Calculated properties

compound  symmetry  case  method  remark  result
tetragonal Si2C3  I-4m2  +2.4% uniaxial strain along [001], other dimensions held  CHGNet 0.3.0 (machine-learned potential)  -  energy relative to the unstrained cell 4.890 meV/atom; uniaxial stress, positive in tension 7.274 GPa
trigonal SnSi2Ge3  P3m1  +0.5% uniaxial strain along [0001]  GFN1-xTB (tight binding)  -  energy relative to the unstrained cell 0.208 meV/atom; uniaxial stress, positive in tension 0.540 GPa
hexagonal LaCrGe3  P63/mmc  -3% biaxial strain in the (0001) plane, other dimensions held  r2SCAN+rVV10  doubtful  energy relative to the unstrained cell 32.28 meV/atom; mean in-plane stress, positive in tension -9.709 GPa
monoclinic InCu3O2  P2  +2.4% uniaxial strain along [100], other dimensions held  DFT-PBE  -  energy relative to the unstrained cell 1.785 meV/atom; uniaxial stress, positive in tension 1.731 GPa
TiSiO4  C2  +4.5% uniaxial strain along [001]  DFT-PBEsol  -  energy relative to the unstrained cell 7.822 meV/atom; uniaxial stress, positive in tension 4.098 GPa
rhombohedral ordered PbSe0.5Te0.5  R-3m  +1% biaxial strain in the (0001) plane  GFN1-xTB (tight binding)  -  energy relative to the unstrained cell 1.387 meV/atom; mean in-plane stress, positive in tension 0.818 GPa
orthorhombic ordered Si0.5Ge0.5  Pmma  -3% biaxial strain in the (100) plane, other dimensions held  DFT (LDA)  -  energy relative to the unstrained cell 26.77 meV/atom; mean in-plane stress, positive in tension -7.363 GPa
tetragonal CaTiO3 perovskite  -  +1.5% uniaxial strain along [100]  DFT-PBE  -  energy relative to the unstrained cell 1.753 meV/atom; uniaxial stress, positive in tension 3.328 GPa
Mn3O4  I41/amd  +2% biaxial strain in the (100) plane, other dimensions held  DFT-PBEsol  not the ground state; doubtful  energy relative to the unstrained cell 7.609 meV/atom
monoclinic ZrPtS4  P2/m  -2% biaxial strain in the (100) plane  PBE+D3(BJ)  -  energy relative to the unstrained cell 7.724 meV/atom; mean in-plane stress, positive in tension -3.038 GPa
orthorhombic ordered In0.5Ga0.5As  Aem2  -1% uniaxial strain along [001]  revPBE  -  energy relative to the unstrained cell 0.410 meV/atom; uniaxial stress, positive in tension -0.466 GPa
monoclinic ordered Si0.5Ge0.375Sn0.125  Pm  -0.75% biaxial strain in the (100) plane  DFT-PBE  -  energy relative to the unstrained cell 1.459 meV/atom; mean in-plane stress, positive in tension -1.208 GPa
Hf3ZrS8  C2/m  +1.5% biaxial strain in the (100) plane  PET-OMat-S+D3(BJ) (machine-learned potential)  -  energy relative to the unstrained cell 4.821 meV/atom; mean in-plane stress, positive in tension 2.376 GPa
fluorite-type LaH2  -  +1.5% uniaxial strain along [001]  PET-OMAD-S (machine-learned potential)  -  energy relative to the unstrained cell -0.727 meV/atom; uniaxial stress, positive in tension -0.788 GPa
rhombohedral ordered Sn0.2Si0.8C  R3m  +3% biaxial strain in the (0001) plane  PET-OMAD-S+D3(BJ) (machine-learned potential)  -  energy relative to the unstrained cell 29.41 meV/atom; mean in-plane stress, positive in tension 13.24 GPa
LaCuOSe  P4/nmm  -1% biaxial strain in the (110) plane  DFT-PBE  -  energy relative to the unstrained cell 1.658 meV/atom